TiCr$_{2}$ in Fd$\bar{3}$m, #227, [111] axis strained uniaxially by -1.2% | PBEsol+DMFT | largest long-lived d-shell local moment in the paramagnetic state 0.087 μ_B | maximum instantaneous local moment of a d shell 1.984 μ_B | quasiparticle mass enhancement 1.220
Rb4ZrTiAs4 in I222 | PBEsol+DMFT | largest long-lived d-shell local moment in the paramagnetic state 0.000 μ_B | maximum instantaneous local moment of a d shell 1.536 μ_B
Co$_{4}$NiCu$_{3}$ in R$\bar{3}$m, #166 | PBEsol+DMFT | largest long-lived d-shell local moment in the paramagnetic state 0.929 μ_B | maximum instantaneous local moment of a d shell 1.628 μ_B | quasiparticle mass enhancement 2.442
Ti$_{6}$Si$_{2}$BC in C2/m, #12, biaxially strained by +2% in the (001) plane, cell otherwise fixed | PBEsol+DMFT | largest long-lived d-shell local moment in the paramagnetic state 0.133 μ_B | maximum instantaneous local moment of a d shell 1.601 μ_B | quasiparticle mass enhancement 1.155
Mo3VSe4Te4 in Pm, -3% uniaxial strain along [010] | PBEsol+DMFT | largest long-lived d-shell local moment in the paramagnetic state 0.482 μ_B | maximum instantaneous local moment of a d shell 1.917 μ_B | quasiparticle mass enhancement 1.311
Sr3MnFeO7 in Cmmm | PBEsol+DMFT | largest long-lived d-shell local moment in the paramagnetic state 3.658 μ_B | maximum instantaneous local moment of a d shell 3.826 μ_B
Cr$_{3}$AlB$_{4}$ in Pmmm, #47 | PBEsol+DMFT | largest long-lived d-shell local moment in the paramagnetic state 0.281 μ_B | maximum instantaneous local moment of a d shell 1.868 μ_B | quasiparticle mass enhancement 1.308
Fe2Rh5Ni in I4/mmm | PBEsol+DMFT | largest long-lived d-shell local moment in the paramagnetic state 2.499 μ_B | maximum instantaneous local moment of a d shell 2.787 μ_B
Y$_{5}$Ti$_{3}$N$_{8}$ in R$\bar{3}$m, #166, ordered, space group C2/m, 50% unlike pairs | PBEsol+DMFT | largest long-lived d-shell local moment in the paramagnetic state 0.088 μ_B | maximum instantaneous local moment of a d shell 1.360 μ_B | quasiparticle mass enhancement 1.124
MnRh2Cd4 in P4/mmm, on the lattice of MnRh2Ga4 | PBEsol+DMFT | largest long-lived d-shell local moment in the paramagnetic state 3.234 μ_B | maximum instantaneous local moment of a d shell 3.402 μ_B
Fe$_{7}$Ir in I4/mmm, #139 | PBEsol+DMFT | largest long-lived d-shell local moment in the paramagnetic state 2.023 μ_B | maximum instantaneous local moment of a d shell 2.462 μ_B
Mn$_{2}$Hg$_{5}$Ga in Pbam, #55 | PBEsol+DMFT (remark: not the ground state; doubtful: the cells may differ in a second way, such as a distortion that only some of them made, so their differences needn't come from the stated change) | largest long-lived d-shell local moment in the paramagnetic state 3.399 μ_B | maximum instantaneous local moment of a d shell 3.544 μ_B
Sr$_{2}$MgRhO$_{6}$ in R$\bar{3}$, #148 | PBEsol+DMFT | largest long-lived d-shell local moment in the paramagnetic state 1.424 μ_B | maximum instantaneous local moment of a d shell 2.006 μ_B
MgHfPd$_{2}$ in Fm$\bar{3}$m, #225 | PBEsol+DMFT | largest long-lived d-shell local moment in the paramagnetic state 0.015 μ_B | maximum instantaneous local moment of a d shell 0.717 μ_B | quasiparticle mass enhancement 1.008
CaCuO$_{2}$ in Cmmm, #65, 4 GPa | PBEsol+DMFT | largest long-lived d-shell local moment in the paramagnetic state 0.773 μ_B | maximum instantaneous local moment of a d shell 0.913 μ_B
NbMo$_{2}$Se$_{4}$Te$_{2}$ in P$\bar{6}$m2, #187, +1.6% uniaxial deformation along [11$\bar{2}$0], cell otherwise fixed | PBEsol+DMFT | largest long-lived d-shell local moment in the paramagnetic state 0.277 μ_B | maximum instantaneous local moment of a d shell 1.771 μ_B | quasiparticle mass enhancement 1.125
HfCo$_{2}$P$_{2}$ in I4/mmm, #139 | PBEsol+DMFT | largest long-lived d-shell local moment in the paramagnetic state 0.238 μ_B | maximum instantaneous local moment of a d shell 1.333 μ_B | quasiparticle mass enhancement 1.425
WIrNi$_{4}$ in F$\bar{4}$3m, #216, -1.5% isotropic strain within the (001) plane | PBEsol+DMFT | largest long-lived d-shell local moment in the paramagnetic state 0.137 μ_B | maximum instantaneous local moment of a d shell 1.038 μ_B | quasiparticle mass enhancement 1.509
HfMnAu$_{6}$ in C2/m, #12 | PBEsol+DMFT | largest long-lived d-shell local moment in the paramagnetic state 3.916 μ_B | maximum instantaneous local moment of a d shell 3.988 μ_B
Ni8Ge in I4/mmm | PBEsol+DMFT | largest long-lived d-shell local moment in the paramagnetic state 0.224 μ_B | maximum instantaneous local moment of a d shell 1.028 μ_B | quasiparticle mass enhancement 1.931
CoCu in Pm$\bar{3}$m, #221, 10 GPa | PBEsol+DMFT | largest long-lived d-shell local moment in the paramagnetic state 1.039 μ_B | maximum instantaneous local moment of a d shell 1.636 μ_B | quasiparticle mass enhancement 2.757
Ta3Mo4 in I4mm | PBEsol+DMFT | largest long-lived d-shell local moment in the paramagnetic state 0.092 μ_B | maximum instantaneous local moment of a d shell 1.752 μ_B | quasiparticle mass enhancement 1.053
DyRu2Si2 in I4/mmm | PBEsol+DMFT | largest long-lived d-shell local moment in the paramagnetic state 0.068 μ_B | maximum instantaneous local moment of a d shell 1.423 μ_B | quasiparticle mass enhancement 1.074
Ti3AlN in Pm-3m | PBEsol+DMFT | largest long-lived d-shell local moment in the paramagnetic state 0.216 μ_B | maximum instantaneous local moment of a d shell 1.607 μ_B | quasiparticle mass enhancement 1.250
V$_{2}$Pd$_{3}$Au$_{3}$ in Fmmm, #69 | PBEsol+DMFT | largest long-lived d-shell local moment in the paramagnetic state 2.856 μ_B | maximum instantaneous local moment of a d shell 3.109 μ_B
Ti$_{2}$Ag in I4/mmm, #139 | PBEsol+DMFT | largest long-lived d-shell local moment in the paramagnetic state 0.095 μ_B | maximum instantaneous local moment of a d shell 1.681 μ_B | quasiparticle mass enhancement 1.177
CrAu2 in I4/mmm, +1.2% uniaxial strain along [001] | PBEsol+DMFT | largest long-lived d-shell local moment in the paramagnetic state 4.264 μ_B | maximum instantaneous local moment of a d shell 4.360 μ_B
Ni$_{2}$Pt in P$\bar{3}$m1, #164, at the lattice parameters of Ir$_{2}$Pt | PBEsol+DMFT | largest long-lived d-shell local moment in the paramagnetic state 0.643 μ_B | maximum instantaneous local moment of a d shell 1.067 μ_B | quasiparticle mass enhancement 3.542
palladium ditelluride (PdTe$_{2}$) in P$\bar{3}$m1, #164 | PBEsol+DMFT | largest long-lived d-shell local moment in the paramagnetic state 0.033 μ_B | maximum instantaneous local moment of a d shell 0.818 μ_B | quasiparticle mass enhancement 1.018
Co$_{3}$Ru$_{3}$Al$_{5}$Ge in Cmm2, #35 | PBEsol+DMFT | largest long-lived d-shell local moment in the paramagnetic state 0.161 μ_B | maximum instantaneous local moment of a d shell 1.377 μ_B | quasiparticle mass enhancement 1.276
KCr2F7 in Cmmm, keeping the KTi2F7 lattice | PBEsol+DMFT | largest long-lived d-shell local moment in the paramagnetic state 2.938 μ_B | maximum instantaneous local moment of a d shell 3.013 μ_B
CsCl-type iron monoaluminide | PBEsol+DMFT | largest long-lived d-shell local moment in the paramagnetic state 0.586 μ_B | maximum instantaneous local moment of a d shell 1.730 μ_B | quasiparticle mass enhancement 1.724